DFT results

LAK on r2SCAN geometries predicts that an O atom (bonded to 2 In and 1 Ga; 3.77 Å from the defect) at interstitial H (charge -1; as H on metal; nearest metals Ga at 1.7 Å, In at 2.0 Å, In at 2.4 Å, In at 3.2 Å and Ga at 3.4 Å) in amorphous InGaZnO4 of low density (4.75 g/cm³) (remark: such values missed their lab check; a learned potential made the glass; usually not the lowest form at this charge) has an electric quadrupole coupling constant C_Q of the O-17 nucleus of 5.34 MHz.

rev-vdW-DF2//r2SCAN+rVV10 predicts that the reaction [C7H5O2]* + Ru(EtCp)2 → EtCp* + [C7H5O2]Ru(EtCp) (Ru(EtCp)2 = bis(ethylcyclopentadienyl)ruthenium) at a full inhibitor layer of benzoic acid (bound by PhCOOH + OH* → C7H5O2* + H2O; 0.7 per nm²) on model SiOCH: methylated a-SiO2, 2.8 Si-CH3 nm⁻², 1.4 OH nm⁻² (1.45 nm² surface unit cell) (remark: not checked against measurements; a higher saddle may lie on the way; from a constrained structure, not a true saddle; one patch of a glass that a learned potential made; the slab may have a lower form) has an ETS relative to the separated reactants of 3.25 eV and an Ea from the adsorbed state of 4.00 eV.

optB88-vdW//r2SCAN+rVV10 predicts that the reaction [C5HF6O2]* + HfCl4 → Cl* + [C5HF6O2]HfCl3* at a full inhibitor layer of hexafluoroacetylacetone (enol) (bound by Hhfac → C5HO2F6* + ½ H2; 2.5 per nm²) on clean Ru(0001) (1.57 nm² surface unit cell) (remark: not checked against measurements) has a reaction energy with the products still adsorbed, referenced to the separated reactants of -0.36 eV.

PBEsol on rescaled r2SCAN geometries (VASP) predicts that In_Si at the (111) extrinsic stacking fault in Si [Fd-3m] (q = -1, with respect to the same defect in the bulk) (remark: not checked against measurements) has a relative energy of the site with local cubic stacking at a distance of 1.2 Å from the middle of the fault of -0.028 eV, an E_seg (hexagonal stacking, 2.0 Å from the fault midplane) of -0.061 eV and an E_seg (hexagonal stacking, 4.3 Å from the fault midplane) of -0.065 eV.

transition-state theory on ωB97M-V//r2SCAN+rVV10 gives the reaction O-H* + Hf(NMe2)4 → O-Hf(NMe2)3* + HNMe2 (Hf(NMe2)4 = tetrakis(dimethylamido)hafnium) at a full inhibitor layer of aniline (bound by aniline + OH* → C6H6N* + H2O; 4.2 per nm²) on amorphous HfO2 with 6.7 OH per nm² (1.19 nm² cell, gas at 10 Pa) (remark: not checked against measurements; a surface atom is drawn up, over an unknown barrier; an unconfirmed saddle; one patch of a glass that a learned potential made; with estimated vibrations) a lg(k/s⁻¹) for the reaction starting from the adsorbed state, 250 °C of -13.6.

RPBE//rev-vdW-DF2 predicts that the reaction CH3CCHC(CH2)O* → CH2CCHC(CH2)O* + H* on Mo(110) (remark: not checked against measurements) has an energy change of the surface reaction, each species adsorbed on its own of -0.09 eV.